a free-standing (010) film of 3 cation layers cut from polar orthorhombic (Pca21) HfO2, polar axis c, bare
functional: r2SCAN+rVV10
remark: not checked against measurements; it may have no barrier to the lower form; only metastable
surface stress along the cell's 5.04 Å edge (positive if tensile): 0.35 N/m
surface stress perpendicular to the cell's 5.04 Å edge (positive if tensile): 2.49 N/m
magnitude of the shear surface stress along the cell's 5.04 Å edge: 3.92 N/m

the reaction Al(C2H5)F2* → Al(C2H5)F* + F* on Al/Ni-terminated NiAl(110)
functional: harmonic transition-state theory on r2SCAN+rVV10//rev-vdW-DF2
remark: the same calculation in rev-vdW-DF2 missed its lab check on barriers
log10 of the forward rate constant in s⁻¹ (200 °C): 4.5
log10 of the forward rate constant in s⁻¹ (300 °C): 6.0
log10 of the forward rate constant in s⁻¹ (400 °C): 7.1
log10 of the backward rate constant in s⁻¹ (300 °C, per site at unit coverages): 12.0
log10 of the reaction probability per collision from the gas (300 °C): 0.0

hexagonal tantalum(III) nitride (TaN) (P-6m2, No. 187), WC-type, [0001] tension under a constant hydrostatic pressure of 8 GPa, other stress components relaxed, stress and strain relative to the hydrostatic state
functional: r2SCAN meta-GGA
remark: not checked against measurements; approximate; only a few wavevectors were tested
true stress at the first instability (by a soft phonon): 97.7 GPa
engineering tensile strain at the first instability: 16.1 %

clean Rh(111), In atom (in ClIn; bonded to Cl, and to 3 Rh of the surface) of reacted InCl3 (split into ClIn (on Rh) and 2 × Cl (on Rh)), adsorption density 1.01 nm⁻²
functional: RPBE ΔSCF on r2SCAN+rVV10 geometries
remark: not checked against measurements; other products may be lower
core-level In 3d5/2 binding-energy shift (relative to In bonded to 3 Cl in gaseous InCl3, after adding the adsorbate-free surface's work function): -4.20 eV

Ge (Fd-3m), Sb on Ge's site at the 30° Shockley partial, Burgers vector 1/6⟨112⟩, line along ⟨110⟩, glide plane (111), core structure: glide set, with its core atoms paired along the line, one defect per 16.1 Å of line
functional: HSE06 on r2SCAN geometries
remark: the same calculation in r2SCAN missed its lab check in Si; an electronic state is unsure
binding energy to the dislocation (positive if they attract, charge +1): 0.17 eV

aqueous [OsO4(OH)2]²⁻, octahedral, singlet
functional: B3LYP-D4/C-PCM with 12 explicit outer waters
mean bond length from Os to oxo: 1.755 Å
mean bond length from Os to hydroxide: 2.146 Å
mean number of hydrogen bonds donated to the outer waters: 0.0
mean number of hydrogen bonds accepted from the outer waters: 7.7

Ru(0001) with a terrace Cl density of 4.0 per nm², etch step *RuCl + *Cl → RuCl2(g) (the Ru is an adatom, and takes Cl from the terrace), simulation cell with a 1.01 nm² cross-section parallel to the surface
functional: RPBE//r2SCAN+rVV10
remark: not checked against measurements; a higher saddle may lie on the way
activation barrier: 0.47 eV

TiN(111), with a full layer of O in the places of the next N, and H on one O in three versus methylated amorphous SiO2 (a model of SiOCH), with 2.8 Si-CH3 and 1.4 OH per nm², initial uptake of bis(ethylcyclopentadienyl)ruthenium after the inhibitor butylphosphonic acid (100 Pa; a full layer wherever it stays), precursor at 10 Pa
functional: transition-state theory on r2SCAN+rVV10 (no better than guessing on published processes)
remark: this method missed its lab check on sticking probabilities; first steps on ideal surfaces, not a film's selectivity; one patch of a glass that a learned potential made; the limits are for a further step that takes 1 s or no time; the slab may have a lower form; this approach missed its lab check on selectivity; uptake on oxidised TiN is rough
lower limit of log10 of the uptake rate on oxidised TiN over that on SiOCH (150 °C): 2.3
upper limit of log10 of the uptake rate on oxidised TiN over that on SiOCH (150 °C): 18.9